Calculated properties

r²SCAN+rVV10 predicts that NbMoMn3P5 (C222_1) has a density of 5.76 g/cc, an E_compound − E_competing phases of 81 meV per atom, a cohesive energy (E_coh) of 4.74 eV/atom and a N(EF) of 0.31 per eV per atom.

DFT (r2SCAN) gives aragonite calcium carbonate (Pnma) a density of 2.92 g/cc, an E_compound − E_competing phases of 33 meV per atom and a cohesive energy (E_coh) of 6.04 eV/atom. When it is measured, the density is 2.92 g/cm³ (aragonite, bulk density of the sample used for sound velocity). When CaCO3 (R-3c) is measured, the cohesive energy is 5.916 eV per atom.

DFT (r2SCAN) gives L21 Pd2MnIn a density of 9.80 g/cc, an E_compound − E_competing phases of -4 meV per atom, a cohesive energy (E_coh) of 4.02 eV/atom and a N(EF) of 0.41 per eV per atom.

DFT (r2SCAN) predicts that Ba2HfSe4 (Cmce) (treated as non-magnetic) has a density of 5.82 g/cc and a cohesive energy (E_coh) of 4.97 eV/atom.